Simulation summary

formula	functional	interatomic distance from gallium to the phosphorus atom of the leaving ligand in the reactant [Å]	cumulative Wiberg-Mayer bond order of the leaving ligand to the remaining fragment	relaxed force constant of the cleaved bond, before cleavage [N/m]	net Bader charge on the leaving group in the reactant [e]	non-ZPE-corrected dissociation energy to fragments in their unrelaxed geometries [kJ mol⁻¹]
gas-phase reaction GaH3(PMe3) → GaH3 + PMe3	PBE0-D3(BJ)	2.427	0.69	85	0.21	142